Simulation summary

According to r2SCAN+D4, orthorhombic Sb₂TeSe₂ [Pnma] has a formation enthalpy of -0.2 eV/atom.

At the r2SCAN+rVV10 level, orthorhombic Si₆Se [Pmma] shows a volume of 21 A^3/atom.

At the derived from HSE06, and from the study of self-trapping (r2SCAN, with the carrier's self-interaction removed), with any spin-orbit correction level, TlZnInF6 [Pnma] shows a calculated energy gap, corrected for any spin-orbit coupling, minus the depth of the self-trapped hole (STH) state measured from the VBM of 2.69 eV.

According to r²SCAN, monoclinic Ti₄Ta₂AuC₄Cl₃ [C2/m] has a formation enthalpy of -1.1 eV/atom.

At the r2SCAN+rVV10 level, triclinic Cs₂NiTe₂S [P1] shows a net magnetic moment μ of 0.0 μ_B/atom.

According to r²SCAN, cubic V₆Ni₁₆Si₇B [Fm3̄m] (spin-unpolarized) has a volume of 11 A^3/atom.

According to HSE06 with spin-orbit coupling where it matters, over all directions, Ga2TaSbO8 [P2/c] (carriers: electrons) has an electron effective mass m* of 0.45 m_e.

At the r²SCAN level, monoclinic Cs₂CuNbOTe₃ [P2₁/c] shows a volume of 37 A^3/atom.